First-principles data

* K2Rb2SeS (space group Pmn21), under biaxial strain of +1% in the (010) plane: GGA-PBEsol E_strain 0.762 meV atom⁻¹, mean in-plane normal stress in the tension-positive convention 0.361 GPa
* TaGeSi (space group F222): TM N(E) within ~0.2 eV of EF 0.342 states/eV per atom
* GaIn2Lu2N5 (space group R-3m): GGA-PBEsol (remark: doubtful) static relative permittivity 43.7
* GeSi11 (space group P3m1): PET-MAD-S 1.6 (machine-learned potential) C44 45.65 GPa, isotropic Poisson ratio (VRH) 0.237, Vickers hardness (empirical model) 8.282 GPa, polycrystalline longitudinal sound velocity 7.844 km s⁻¹, shear sound speed (polycrystalline) 4.603 km s⁻¹, Debye temperature derived from elastic moduli 556.0 K
* ZnCdS2 (space group P3m1), +2% (0001) biaxial strain, out-of-plane dimension fixed: r²SCAN E_strain 7.201 meV atom⁻¹, mean in-plane normal stress in the tension-positive convention 2.679 GPa
* AgZn2I5 (space group P1), at 1.5 GPa: GGA-PBEsol (remark: without LO-TO splitting) highest-frequency Γ mode without LO–TO splitting 208 cm-1
* ZrHfGe2O8 (space group Cm), 5 GPa: GGA-PBEsol (remark: without LO-TO splitting) highest-frequency Γ mode without LO–TO splitting 803 cm-1
* KSbS (space group P21/m): r²SCAN hole conductivity effective mass (directional harmonic mean) 0.647 m_0
* NiZrSi2 (space group P4/nmm): PET-OMat-S (machine-learned potential) E_form -0.67 eV per atom
* AuLa2CaSr (space group P4/mmm): MACE-MPA-0 (machine-learned potential) bulk modulus K 26 GPa
* Ga2Cu2ScY (space group P-3m1), 9 GPa: DFT-LDA volume 15.6 Å³ per atom
* Mg2Na2PSb (space group P4mm): GGA-PBEsol me* 0.21 m_0
* Cd3Zn3S4Se2 (space group P3m1): Stillinger-Weber (force field) C44 32.18 GPa, isotropic Poisson ratio (VRH) 0.276, polycrystalline longitudinal sound velocity 4.929 km s⁻¹, shear sound speed (polycrystalline) 2.743 km s⁻¹, Debye temperature derived from elastic moduli 318.7 K
* In2Ga2AlP5 (space group I-4m2): SCAN0 calculated Eg (direct) 3.076 eV
* NbTaSnO6 (space group Cm), under biaxial strain of +1% in the (001) plane: r²SCAN (remark: without LO-TO splitting) highest-frequency Γ mode without LO–TO splitting 844 cm-1
* Au2ScMg (space group P4/mmm): DFT-LDA N(E) within ~0.2 eV of EF 0.467 states/eV per atom, ⟨vF⟩ 7.268 10⁵ m/s, total-energy difference E − E_Fm-3m 33.73 meV atom⁻¹
* tetragonal lead(II) oxide, -3% axial strain in the [001] direction: r2SCAN+rVV10 lowest q = 0 optical phonon frequency ν_opt (minus sign if imaginary) 87.52 cm-1, average lattice thermal conductivity at room temperature 7.929 W/(m·K), κph(300 K) perpendicular to the c axis 10.73 W/(m·K), κph ∥ c at room temperature 2.335 W/(m·K), average lattice thermal conductivity of the isotopically pure crystal at room temperature 7.939 W/(m·K) [lab value: unstrained PbO (phase not stated): thermal conductivity 2.77 W/(m K) (ceramic, 310.9 K, bulk density 7.98 g/cm3), thermal conductivity 2.9 W/(m K) (polycrystal, 311 K)]
* Li4Sr3BaSb4 (space group C2/m): PET-OMat-S (machine-learned potential) modulus of rigidity (Hill average) 24.17 GPa, Hill-averaged Young's modulus 57.70 GPa, isotropic Poisson ratio (VRH) 0.194, polycrystalline longitudinal sound velocity 3.840 km s⁻¹, shear sound speed (polycrystalline) 2.367 km s⁻¹, Debye temperature derived from elastic moduli 252.1 K
* HgCdMn2S3Se (space group Pm): MACE-MPA-0 (machine-learned potential) (remark: not the ground state) E_form -0.47 eV per atom
* Pt5YTe (space group P4/mmm): PET-OMat-S (machine-learned potential) volume 18.7 Å³ per atom
* MgIn2ZnF6 (space group Fm-3m): HISS+SOC hole conductivity effective mass (directional harmonic mean) 1.327 m_0, modulus of rigidity (Hill average) 33.31 GPa, Hill-averaged Young's modulus 87.58 GPa, C11 115.2 GPa, C12 60.51 GPa, C44 38.02 GPa
* In3YN4 (space group P-43m): rSCAN E_form -0.46 eV per atom
* Zn5Se4Te (space group I-4m2), +2% (100) biaxial strain, out-of-plane dimension fixed: HSE (remark: without LO-TO splitting) highest-frequency Γ mode without LO–TO splitting 226 cm-1
* Mg2SnRb2Te4 (space group C2/m): r²SCAN average of the 4 shortest interatomic distances from the Mg site 2.820 angstrom